DFT results

stibnite Sb2S3 (Pnma), interstitial Si by DD-RSH-CAM => d_min(Si–S), q = +4 2.08 Å, d_min(Si–S), q = +2 2.10 Å, d_min(Si–S), q = 0 2.11 Å